| compound | space group | theory | remark | net moment [μB/atom] |
|---|---|---|---|---|
| NbTeSe | R3m | r2SCAN+D4 | the magnetic order is undecided | 0.3 |
| Li3Ti2V3O10 | P-1 | HSE06 hybrid DFT | - | 0.0 |
| ordered Ba0.875Ca0.125O2 | Cm | DFT (PBEsol) | - | 0.0 |
| ordered BeGeAs1.5P0.5 | C2 | r2SCAN+rVV10 | - | 0.0 |
| Cd2Nb2O7 | Fd-3m | HSE06 hybrid DFT | - | 0.0 |
| Pr3TaO4I6 | P6_3/m | r2SCAN+rVV10 | 4f moments left out | 0.0 |
| BiInO4 | Cmmm | HSE06+D3 | - | 0.0 |
| LiGa2AsSe2 | I-4m2 | r2SCAN+rVV10 | - | 0.0 |
| Sc5O2 | C2/m | r2SCAN+rVV10 | - | 0.0 |
| Ti2Nb3B6 | Amm2 | r2SCAN meta-GGA | - | 0.0 |
| SrCa2O3 | Immm | r2SCAN meta-GGA | - | 0.0 |
| LaRh2B2N | I4/mmm | r2SCAN meta-GGA | - | 0.0 |
| 2H-calcium digermanide | - | r2SCAN meta-GGA | - | 0.0 |
| ScZr7N8 | C2/m | r2SCAN+rVV10 | - | 0.0 |
| LaNiRuGe2 | I-4m2 | r2SCAN meta-GGA | - | 0.0 |
| HfCu2 | I4/mmm | r2SCAN meta-GGA | - | 0.0 |